{"formula": "Cd4ZnSTe4", "sg": "R3m", "xc": "Stillinger-Weber (force field)", "remark": "without LO-TO splitting", "highest zone-center phonon frequency [cm⁻¹]": 336}
{"formula": "Ag2CdSiSe4", "sg": "I-42m", "case": "uniaxially strained by +0.5% along [001]", "xc": "r²SCAN", "remark": "without LO-TO splitting", "highest zone-center phonon frequency [cm⁻¹]": 408}
{"formula": "Ga2Al2PAs3", "sg": "Amm2", "xc": "PBEsol", "remark": "without LO-TO splitting", "highest zone-center phonon frequency [cm⁻¹]": 407}
{"formula": "BaZn2SiSn", "sg": "I4mm", "xc": "SevenNet-0 (machine-learned potential)", "remark": "without LO-TO splitting", "highest zone-center phonon frequency [cm⁻¹]": 209}
{"formula": "PtPdPb4", "sg": "P4/mmm", "xc": "SOGGA", "remark": "without LO-TO splitting", "highest zone-center phonon frequency [cm⁻¹]": 127}
{"formula": "ReNi5", "sg": "P-62m", "xc": "PBEsol", "remark": "without LO-TO splitting", "highest zone-center phonon frequency [cm⁻¹]": 294}
{"formula": "Ba5SSe4", "sg": "Immm", "xc": "PET-OMat-S (machine-learned potential)", "remark": "without LO-TO splitting", "highest zone-center phonon frequency [cm⁻¹]": 187}
{"formula": "MgPb2Se3", "sg": "P-3m1", "xc": "SevenNet-l3i5 (machine-learned potential)", "remark": "without LO-TO splitting", "highest zone-center phonon frequency [cm⁻¹]": 216}
{"formula": "P4O2S2TeSe", "sg": "Cm", "xc": "r2SCAN+D3(BJ)", "remark": "without LO-TO splitting", "highest zone-center phonon frequency [cm⁻¹]": 786}
{"formula": "LiMgPtP", "sg": "F-43m", "xc": "r²SCAN", "remark": "without LO-TO splitting", "highest zone-center phonon frequency [cm⁻¹]": 360}
{"formula": "LaYCu4", "sg": "F-43m", "xc": "PBEsol", "remark": "without LO-TO splitting", "highest zone-center phonon frequency [cm⁻¹]": 189}
{"formula": "NH4At", "sg": "Imm2", "case": "(001) plane strained biaxially by +2%, remaining dimensions unchanged", "xc": "N12", "remark": "without LO-TO splitting", "highest zone-center phonon frequency [cm⁻¹]": 3393}